Computed values

Crystal & Symmetry & Case & Functional & Defect formation energy [eV] \\
\hline
tetragonal Ta$_{2}$Fe$_{3}$Co$_{4}$Pd$_{9}$ & #123 & $\mathrm{V_{Co}}$ (q = 0) defect, Co-rich regime & r2SCAN & 2.0 \\
monoclinic Nd$_{2}$AlN$_{3}$ & #15 & $\mathrm{V_{N}}$ (q = 0) defect, N-rich regime & r2SCAN & 3.6 \\
trigonal molybdenum sulfoselenide (MoSeS) & #156 & $\mathrm{V_{Mo}}$ (q = 0) defect, Mo-rich regime & r²SCAN+rVV10 & 5.7 \\
tetragonal NiCr$_{7}$N$_{8}$ & #123 & $\mathrm{V_{N}}$ (q = 0) defect, N-rich regime & r2SCAN & 0.7 \\
monoclinic Lu$_{2}$MoO$_{6}$ & #15 & $\mathrm{V_{O}}$ (q = 0) defect, O-rich regime & r2SCAN & 4.4 \\